ωB97X-D3(BJ) run on the transition state of the gas-phase ligand exchange Rh(C2H4)2(acac) + SiH2Cl2 → Rh(C2H4)2Cl + SiH2ClOC(CH3)(CHC(CH3)(O)), singlet path; acac: acetylacetonate finished: length of the Rh-O bond being cleaved = 2.12 angstrom, MBO(Rh–O) for the breaking bond = 0.34, length of the Si-Cl bond being cleaved = 2.29 angstrom, MBO(Si–Cl) for the breaking bond = 0.73, distance between the Rh and Cl atoms of the bond being made = 2.47 angstrom, Mayer's bond order for the nascent rhodium-chlorine bond = 0.47
ωB97X-D3(BJ) run on gas-phase protolysis Rh(MeCp)(chd) + CH3CH2OH → Rh(CH3CH2O)(chd) + MeCpH, MeCpH: 1-methylcyclopentadiene, chd: 1,3-cyclohexadiene finished: Rh-O bond length in the first product (bond formed by the reaction) = 1.89 angstrom, Mayer bond order of the new Rh-O bond in the first product = 0.70, Hirshfeld charge of Rh in the first product = 0.36 e, length of the newly formed H–C bond in the second product = 1.11 angstrom, second-product Mayer bond order for the newly created H–C bond = 0.92
ωB97X-D3(BJ) run on transition state of the gas-phase silylation Rh(hfac)(CO)2 + SiHCl3 → Rh(SiCl3)(CO)2 + Hhfac, singlet path, step 1 of 2; Hhfac: hexafluoroacetylacetone (enol), hfac: hexafluoroacetylacetonate finished: length of the Rh–O bond that is cleaved in the reaction = 2.04 angstrom, Mayer bond order for the rhodium–oxygen bond that undergoes cleavage in the reaction = 0.70, length of the H–Si bond that is cleaved in the reaction = 1.58 angstrom, Mayer bond order for the hydrogen–silicon bond that undergoes cleavage in the reaction = 0.61, Rh–Si distance (bond formed in the reaction) = 2.54 angstrom, bond order (Mayer) of the Rh–Si bond formed on going from reactants to products = 0.51
ωB97X-D3(BJ) run on gas-phase ligand exchange Rh(acac)(cod) + BCl3 → Rh(cod)Cl + BCl2OC(CH3)(CHC(CH3)(O)), acac: acetylacetonate, cod: 1,5-cyclooctadiene finished: reacting Rh-O bond length in reactant 1 = 2.05 angstrom, BO_Mayer(Rh–O) of the reacting bond in reactant 1 = 0.70, atomic charge of Rh in the first reactant from Hirshfeld population analysis = 0.34 e, reacting B-Cl bond distance in reactant 2 = 1.74 angstrom, second-reactant Mayer bond order for the B–Cl bond that undergoes reaction = 1.33, Hirshfeld atomic charge q(B) in the second reactant = 0.16 e
ωB97X-D3(BJ) run on bimolecular gas-phase O-transfer step from Rh(CH2CHCH2)(CO)2 + N2O to RhO(CH2CHCH2)(CO)2 + N2 (remark: a species has a lower, rearranged form) finished: Rh-O bond length in the first product (bond formed by the reaction) = 1.80 angstrom, Mayer bond order of the new Rh-O bond in the first product = 1.38, Hirshfeld charge of Rh in the first product = 0.34 e